Calculated properties

[DFT (r2SCAN)] VN [P-6m2], vacancy-mediated migration of Hf, on V's site, paired with a vacancy of V (remark: a structure wasn't relaxed in its final electronic state): Bader charge of Hf (at the transition state) = 2.06 e, magnetic moment of Hf (at the transition state) = 0.01 μB, relaxation volume (at the transition state) = 7.7 Å³, shortest Hf-N distance (at the transition state) = 2.11 Å, shortest Hf-V distance (at the transition state) = 2.68 Å
[r2SCAN on r2SCAN+rVV10 geometries] bare β-Si3N4(10-10), Hf atom (bonded to 4 N, and to N of the surface) of intact adsorbed Hf(NMe2)4, coverage 0.76 per nm² (remark: at best metastable, as a reacted form is lower; a bond of the surface opens): Bader charge of Hf (ground state) = 2.32 e
[r2SCAN+rVV10] single Hf atom on freestanding 1H-MoTe2 monolayer with one Te vacancy in the top Te layer, where it lands from below: Bader charge of Hf = 1.30 e, Hirshfeld moment of Hf = 0.00 μB, net spin moment = 0.0 μB, shortest Hf-Mo distance = 2.73 Å, shortest Hf-Te distance = 2.98 Å
[r2SCAN on r2SCAN+rVV10 geometries] hydroxylated monoclinic HfO2 (-111) facet with 2.3 terminal OH and 2.3 μ-OH groups per nm², surface Hf atom (bonded to 6 O, and to O of the adsorbate; 1.9 Å below the adsorbate-free surface's top heavy atom) beside the adsorbed product of the step O-W(NtBu)2(NMe2)* + H2O → O-W(NtBu)2(OH)* + HNMe2 (earlier: W(NtBu)2(NMe2)2 binds at O-H and loses NMe2 as HNMe2), coverage 0.76 per nm² (remark: the product may have lower forms): Bader charge of Hf (ground state) = 2.65 e, Bader charge of Hf (with the core hole, counting its charge) = 2.81 e
[r2SCAN on r2SCAN+rVV10 geometries] bare β-Ga2O3(010), Hf atom (in C6H18HfN3; bonded to 3 N, and to 2 O of the surface) of the adsorbed product of the step Hf(NMe2)4 → Hf(NMe2)3* + NMe2*, coverage 0.73 per nm² (remark: the surface is metastable, as it has a lower form; the product may have lower forms): Bader charge of Hf (ground state) = 2.46 e, Bader charge of Hf (with the core hole, counting its charge) = 2.50 e, adsorbate's gain of Bader electrons with the core hole (which overstates the charge transfer) = 0.40
[DFT (r2SCAN)] Ti2AlN [P6_3/mmc], vacancy-mediated migration of Hf, on Al's site, paired with a vacancy of Al: Bader charge of Hf (in the lowest state) = -0.08 e, magnetic moment of Hf (in the lowest state) = 0.06 μB, relaxation volume (in the lowest state) = 5.8 Å³, shortest Hf-Ti distance (in the lowest state) = 2.85 Å, shortest Hf-Al distance (in the lowest state) = 2.98 Å